Formula & Method & Remark & Result \\
\hline
a single Ag adatom on bare WC(0001), ending in W & r2SCAN+rVV10 & - & shortest distance to an W atom at the most stable adsorption site 2.77 Å; height above the topmost atom of the clean surface at the most stable adsorption site 2.17 Å; net atomic charge from Bader analysis at the most stable site -0.19 e; adatom local spin magnetic moment, magnitude, by Hirshfeld analysis at the energetically most favourable site 0.00 μ_B \\
one adsorbed Mg atom on an W(100) substrate & r2SCAN+rVV10 & the slab's magnetism may be an artefact & shortest distance to an W atom at the transition state of the lowest-barrier hop 2.81 Å; height h at the TS of the most favorable hop, above the top atom of the clean surface 2.14 Å; QTAIM (Bader) charge at the saddle point of the lowest-barrier hop 0.97 e; adatom local spin magnetic moment, magnitude, by Hirshfeld analysis at the saddle of the minimum-barrier hop 0.01 μ_B \\